{"compound": "C guest atoms at the symmetric (20-21)[1-210] tilt boundary of hcp Ru", "system": "boundary loaded with 1.39 solute atoms per nm²", "method": "PBEsol", "remark": "the same calculation in r2SCAN missed its lab check", "impurity segregation energy at its preferred segregation site, relative to its preferred site in bulk ruthenium (negative if bound) [eV]": -1.34}